Calculated properties

Formula & Space group & System & Theory & Remark & Result \\
\hline
Co2PtNiCu4 & P3m1 & (11-20) surface, 5.1 Å film & HSE06 & - & DOS within ~0.2 eV of E$_{F}$ 0.247 states/eV per atom; spin polarisation of the electronic states near the Fermi level 3.81 %; highest spin magnetic moment among all atomic sites 2.069 μ_B \\
CaYPt4Sn2 & P-6m2 & - & r2SCAN & - & DOS within ~0.2 eV of E$_{F}$ 0.477 states/eV per atom \\
CaPd$_{2}$Sb(001) surface & Pnma & 9.1 Å film & HISS & - & DOS within ~0.2 eV of E$_{F}$ 0.335 states/eV per atom \\
W$_{4}$Ni$_{3}$ & Cm & - & r2SCAN+rVV10 & - & DOS within ~0.2 eV of E$_{F}$ 0.861 states/eV per atom \\
Sr2Ag2In & P4/mbm & (100) surface, 8.1 Å film & PBEsol & doubtful: this method may have relaxed the cell to another structure than the given one & DOS within ~0.2 eV of E$_{F}$ 0.549 states/eV per atom \\
SrNi$_{2}$Ga$_{2}$(101) surface & I4/mmm & 11.5 Å film & HSE06 & - & DOS within ~0.2 eV of E$_{F}$ 0.414 states/eV per atom \\
RuPt$_{2}$Ni$_{2}$Al$_{5}$(110) surface & P4mm & 8.5 Å film & PBEsol & - & DOS within ~0.2 eV of E$_{F}$ 0.461 states/eV per atom \\
AgIn$_{8}$(100) surface & I4/mmm & 9.8 Å film & r2SCAN+SOC & - & DOS within ~0.2 eV of E$_{F}$ 0.362 states/eV per atom \\